Computed values

Cs2HF (R-3m, #166)
functional: HSE06@PBE
computed minimum direct band gap: 4.465 eV

gallium(III) arsenide(110), 6.0-Å-thick slab
functional: WC
computed minimum direct band gap: 0.861 eV
lab value: bulk GaAs (cubic, F-43m): band gap 1.4 eV (298 K)

Ga6P3Sb2As(100) (C2, #5), 6.1-Å-thick slab
functional: HSE06@PBE
computed minimum direct band gap: 1.043 eV

defect stannite zinc thiogallate(101), 18.6-Å-thick slab
functional: r2SCAN meta-GGA
computed minimum direct band gap: 2.350 eV